| Compound | Symmetry | Functional | Result |
|---|---|---|---|
| Pd₃Pb₂O₉ | No. 197 | r²SCAN | density 7.65 g cm⁻³; energy above the lowest-energy combination of other phases 65 meV atom⁻¹; cohesive energy Ec 3.75 eV/atom; density of states at the Fermi energy 0.25 per eV per atom |
| K₄O₂Br₂ | No. 139 | r2SCAN+rVV10 | density 2.63 g cm⁻³; energy above the lowest-energy combination of other phases 16 meV atom⁻¹; cohesive energy Ec 3.13 eV/atom |
| Sb₄Te₃ | No. 166 | r2SCAN+D4 | density 6.61 g cm⁻³; energy above the lowest-energy combination of other phases 121 meV atom⁻¹; density of states at the Fermi energy 0.112 per eV per atom |
| Cd5P2I4 | C222 | r2SCAN+rVV10 | density 5.09 g cm⁻³; energy above the lowest-energy combination of other phases 33 meV atom⁻¹; cohesive energy Ec 2.20 eV/atom |